- the reaction NiCp2(g) + 2 SiH4(g) → NiSi2(s) + 1/2 CpH(g) + 15/4 C2H4(g): ωB97M-V with measured sublimation enthalpies and rev-vdW-DF2's formation energy of the solid (remark: this method missed its lab check) enthalpy of reaction at 298 K -2.22 eV
- TiF4 adsorbed on bare Cu(111), coverage 1.14 per nm², intact: rev-vdW-DF2 (remark: the same calculation in r2SCAN+rVV10 missed its lab check) energy of adsorption, negative when adsorption is favorable -0.22 eV
- monoclinic arsenic triselenide, Sb replacing As (Sb(As)), 4e Wyckoff site, 3 Se neighbours, mean distance 2.43 Å: r²SCAN+rVV10 QTAIM charge of the Sb atom with the defect in the 0 charge state 0.94 e
- clean Ru(0001) surface, reaction Ru(chd)(CO)3 → C9H7O3Ru* + H* (by C-H scission; Ru(chd)(CO)3 = tricarbonyl(1,3-cyclohexadiene)ruthenium) at a full inhibitor layer of (dimethylamino)trimethylsilane (bound by SiMe3(NMe2) → SiC5H14N* + ½ H2; 1.9 per nm²), 10 Pa gas pressure, 1.57 nm² cell: transition-state theory on rev-vdW-DF2//r²SCAN+rVV10 (remark: not checked against measurements; from a constrained structure, not a true saddle; the inhibitors move aside, over an unknown barrier; the top may be a constrained point on the way into the layer; with estimated vibrations) lg(k/s⁻¹) for the reaction starting from the adsorbed state, 250 °C 0.4
- the aqueous oxidation of the Ge-H bond of GeH(GeH3)2-H (a cluster model of germanium) by H2O2, 4 further explicit waters, etchant at 1 mol/L, one-step oxidation: r²SCAN-D4/SMD//B3LYP-D4 (remark: this method missed its lab check; B3LYP-D4 and ωB97M-V disagree, so the saddle may be misplaced; ωB97M-V's barriers for Ge and SiGe are far above those from measured etch rates) Gibbs free energy of activation ΔG‡ at 25 °C for the greatest climb from the reactants or any previously reached minimum 88.4 kJ mol⁻¹, log10 of the pseudo-first-order Eyring rate constant per bond in s⁻¹ at 25 °C and 1 mol/L etchant -2.7
- Ca-substituted perovskite SrTiO3 (4 Ca on Sr sites per 8 formula units), one special quasirandom structure, (001) film biaxially strained by +2%, Pm phase, pseudocubic a ≤ b: r²SCAN+rVV10 (remark: not checked against measurements; for one orientation of the dopants) a 3.945 angstrom, unit-cell dimension b 3.945 angstrom, c-axis length 3.794 angstrom, volume per formula unit 59.04 Å³
- Ru/GaS monolayer with one upper-face S monovacancy (one Ru atom, no substrate): rev-vdW-DF2 on r²SCAN+rVV10 geometries (remark: the same calculation in r2SCAN+rVV10 missed its lab check) binding energy at the most stable site, relative to the free atom (positive = bound) 7.09 eV, energy of the lowest-energy site referenced to the adatom on the pristine sheet -5.11 eV
- LaCl3(10-10), reaction La* + 3 Cl* + 2 pyridine(g) → La vacancy + LaCl3(py)2(g) (py = pyridine) at a top La atom (originally bonded to 8 Cl), 1.96 nm² cell: r²SCAN+rVV10 (remark: not checked against measurements) net reaction energy per atom removed 2.47 eV